First-principles data

r²SCAN predicts that an O atom (bonded to 1 In, 1 Ga and 2 Zn; 3.45 Å from the defect) at an O vacancy with one H 4.2 Å away (charge -1; as H on metal; the missing O was bonded to 2 In and 2 Ga; the metals nearest to the vacant site are In at 1.6 Å, Zn at 1.8 Å, Ga at 1.9 Å, Ga at 3.1 Å and Ga at 3.6 Å) in amorphous In-Ga-Zn oxide (In:Ga:Zn = 2:3:1) (remark: such values missed their lab check; a learned potential made the glass; it may ionize in a larger cell; metals trap two of the electrons, and in HSE06 such forms are almost never as stable as charge +1) has a ¹⁷O QCC (C_Q) of 2.88 MHz and an asymmetry parameter η of the electric field gradient tensor of 0.30.
LAK on r²SCAN geometries predicts that an O atom (bonded to 3 In at 2.04 to 2.15 Å) in amorphous ternary oxide containing indium and gallium in a mole ratio of 1 to 1 (pristine, quenched model 6) (remark: such values missed their lab check; a learned potential made the glass) has a ¹⁷O QCC (C_Q) of 2.89 MHz.
r²SCAN with semicore states predicts that an O atom (bonded to 3 In and 1 Ga at 2.00 to 2.32 Å) in amorphous In-Ga-Zn-O (In:Ga:Zn = 3:1:1) (pristine, quenched model 6) (remark: such values missed their lab check; a learned potential made the glass) has a ¹⁷O QCC (C_Q) of 2.37 MHz.
r²SCAN gives an O atom (bonded to 3 In; 2.72 Å from the defect) at interstitial H (charge -1; as a hydroxyl; nearest metals Zn at 2.4 Å, In at 2.7 Å, In at 2.8 Å, In at 2.8 Å and Ga at 3.4 Å) in amorphous In-Ga-Zn-O (In:Ga:Zn = 4:2:3) (remark: such values missed their lab check; a learned potential made the glass; it may ionize in a larger cell; metals trap two of the electrons, and in HSE06 such forms are almost never as stable as charge +1; includes a lasting rearrangement of the glass) a ¹⁷O QCC (C_Q) of 6.11 MHz and an asymmetry parameter η of the electric field gradient tensor of 0.48.